tantalum diphosphide (C2/m), in the unit cell of MoP<sub>2</sub> by DFT-PBE → density of states within about 0.2 eV of the Fermi level 0.103 states/eV per atom
ZrNbSi<sub>4</sub> (F222) by revPBE → density of states within about 0.2 eV of the Fermi level 0.229 states/eV per atom
Ir<sub>2</sub>Ni<sub>2</sub>GeSi (P-6m2) by DFT-PBEsol → density of states within about 0.2 eV of the Fermi level 0.513 states/eV per atom
TaNbS<sub>3</sub>Se (P3m1), (0001) biaxial strain, ε = -0.8% by PBE+D3(BJ) → density of states within about 0.2 eV of the Fermi level 0.824 states/eV per atom, energy relative to the unstrained cell 2.128 meV/atom, mean in-plane stress, positive in tension -1.997 GPa
MoReS<sub>4</sub>, atomically thin sheet by rSCAN → density of states within about 0.2 eV of the Fermi level 0.475 states/eV per atom
cobalt (Fd-3m) by WC → density of states within about 0.2 eV of the Fermi level 1.163 states/eV per atom, spin polarisation near the Fermi level -73.03 %, largest spin moment on one atom 1.849 μB [experiment: Co (P63/mmc): ordered moment = 1.72 μB (for Co, 0 K, neutron diffraction)]
Cd4SSeTe2 (P4/mmm) by r2SCAN+rVV10 → density of states within about 0.2 eV of the Fermi level 0.177 states/eV per atom
PbVNSb (P3m1) by DFT-PBEsol → density of states within about 0.2 eV of the Fermi level 0.588 states/eV per atom, mean Fermi velocity 5.905 10⁵ m/s, spin polarisation near the Fermi level 24.61 %, largest spin moment on one atom 1.506 μB
magnesium indium oxide (I4/mmm) by DFT-PBEsol (remark: doubtful) → density of states within about 0.2 eV of the Fermi level 0.051 states/eV per atom
ordered W<sub>0.6</sub>Mo<sub>0.4</sub> (C2/m), (001) biaxial strain, ε = +0.8% by DFT-PBEsol → density of states within about 0.2 eV of the Fermi level 0.527 states/eV per atom, energy relative to the unstrained cell 3.346 meV/atom, mean in-plane stress, positive in tension 4.321 GPa
CaCuOSe (Pmmm) by DFT-PBEsol (remark: doubtful) → density of states within about 0.2 eV of the Fermi level 0.291 states/eV per atom
CaCuOS (Pmmm) by DFT-PBEsol (remark: doubtful) → density of states within about 0.2 eV of the Fermi level 0.266 states/eV per atom
B2 CoFe (Pm-3m) by AM05 → density of states within about 0.2 eV of the Fermi level 0.828 states/eV per atom, mean Fermi velocity 3.556 10⁵ m/s, spin polarisation near the Fermi level -61.29 %, largest spin moment on one atom 2.719 μB [experiment: ordered moment = 3 μB (CuZn type, for Fe, ordered state)]
NbSnTe4 (P3m1) by r2SCAN+rVV10 → density of states within about 0.2 eV of the Fermi level 0.746 states/eV per atom
SrPdO2 (P4/mmm), +1% biaxial strain in the (100) plane by DFT-PBEsol → density of states within about 0.2 eV of the Fermi level 0.525 states/eV per atom, mean Fermi velocity 2.537 10⁵ m/s, energy relative to the unstrained cell 1.620 meV/atom, mean in-plane stress, positive in tension 1.928 GPa
AgCuZn<sub>2</sub> (P4/mmm), under uniaxial strain of +3% in the [110] direction by DFT-PBEsol → density of states within about 0.2 eV of the Fermi level 0.244 states/eV per atom, mean Fermi velocity 12.38 10⁵ m/s, energy relative to the unstrained cell 4.158 meV/atom, uniaxial stress, positive in tension 3.415 GPa
AgCuAl2 (P3m1) by DFT (LDA) → density of states within about 0.2 eV of the Fermi level 0.274 states/eV per atom, mean Fermi velocity 8.716 10⁵ m/s
VTiCN (R3m) by DFT-PBE → density of states within about 0.2 eV of the Fermi level 0.414 states/eV per atom, mean Fermi velocity 4.344 10⁵ m/s
Pt<sub>2</sub>BeGa (Fm-3m) by DFT (LDA) → density of states within about 0.2 eV of the Fermi level 0.463 states/eV per atom, mean Fermi velocity 7.137 10⁵ m/s
PtCu3Sn4 (P2/m), -1% biaxial strain in the (010) plane by DFT (LDA) (remark: doubtful) → density of states within about 0.2 eV of the Fermi level 0.312 states/eV per atom, energy relative to the unstrained cell 1.542 meV/atom
Hf<sub>3</sub>ScN<sub>4</sub> (Pm-3m), in the unit cell of Hf<sub>3</sub>TiN<sub>4</sub> by LAK → density of states within about 0.2 eV of the Fermi level 0.237 states/eV per atom
ZrMoN<sub>2</sub> (R-3m) by rSCAN → density of states within about 0.2 eV of the Fermi level 0.512 states/eV per atom, mean Fermi velocity 4.881 10⁵ m/s
Co<sub>2</sub>ZrSi<sub>2</sub> (I4/mmm), -2.25% strain along [110], no Poisson relaxation by DFT (LDA) → density of states within about 0.2 eV of the Fermi level 0.469 states/eV per atom, energy relative to the unstrained cell 8.339 meV/atom, uniaxial stress, positive in tension -9.837 GPa
1T-titanium diselenide, pressure: 2 GPa by DFT-PBE → density of states within about 0.2 eV of the Fermi level 0.307 states/eV per atom, mean Fermi velocity 3.927 10⁵ m/s, enthalpy relative to the P42/nmc structure -350.8 meV/atom
AgCuIn (I4mm) by SCAN → density of states within about 0.2 eV of the Fermi level 0.235 states/eV per atom, mean Fermi velocity 12.59 10⁵ m/s
CrTi2HfN4 (P2/m), +0.8% biaxial strain in the (001) plane by DFT (LDA) → density of states within about 0.2 eV of the Fermi level 0.435 states/eV per atom, spin polarisation near the Fermi level -13.78 %, largest spin moment on one atom 1.321 μB, energy relative to the unstrained cell 2.011 meV/atom, mean in-plane stress, positive in tension 4.386 GPa
Pt<sub>5</sub>CoSi<sub>2</sub>Ge (Pm), (001) biaxial strain, ε = +2% by DFT-PBEsol → density of states within about 0.2 eV of the Fermi level 0.534 states/eV per atom, spin polarisation near the Fermi level -27.14 %, largest spin moment on one atom 0.407 μB, energy relative to the unstrained cell 7.790 meV/atom, mean in-plane stress, positive in tension 4.383 GPa
C15 ScAl<sub>2</sub> by DFT-r2SCAN → density of states within about 0.2 eV of the Fermi level 0.554 states/eV per atom
cadmium tin phosphide (R3m), under uniaxial strain of -0.8% in the [1-100] direction by DFT (LDA) → density of states within about 0.2 eV of the Fermi level 0.141 states/eV per atom, energy relative to the unstrained cell 0.232 meV/atom, uniaxial stress, positive in tension -0.393 GPa
rutile vanadium dioxide by RPBE → density of states within about 0.2 eV of the Fermi level 0.534 states/eV per atom, spin polarisation near the Fermi level 99.49 %, largest spin moment on one atom 1.074 μB
NaCl-type tin antimonide, (001) biaxial strain, ε = +2% by DFT-PBEsol → density of states within about 0.2 eV of the Fermi level 0.485 states/eV per atom, mean Fermi velocity 12.72 10⁵ m/s, energy relative to the unstrained cell 9.652 meV/atom, mean in-plane stress, positive in tension 2.821 GPa
NaGaSeTe (P6<sub>3</sub>mc), in the unit cell of InGaSeTe by r2SCAN+D3(BJ) → density of states within about 0.2 eV of the Fermi level 0.967 states/eV per atom